Computed values

formula, space group, system, method, result
trigonal Lu2O2Se (lutetium oxyselenide), "P-3m1, No. 164", -, r2SCANh, average volume per atom 16.2 Å³/atom
orthorhombic SrIn2S4 (strontium indium sulfide), "Imma, No. 74", (110)-oriented surface, r²SCAN, surface energy per unit area 0.24 J/m2
Sr2CuN2, I4/mmm, -, r2SCAN+rVV10, crystal density 4.91 g/cm3; E_hull (compound itself excluded from the hull) 40 meV per atom; E_coh per atom 4.14 eV atom⁻¹; N(E_F) 0.42 per eV per atom
orthorhombic Zn2BaO3, "Cmc21, No. 36", -, "derived from HSE06, and from the study of self-trapping (r2SCAN, with the carrier's self-interaction removed), with any spin-orbit correction", "calculated conduction band minimum relative to the small hole polaron level, with any spin-orbit correction to E_g 2.68 eV"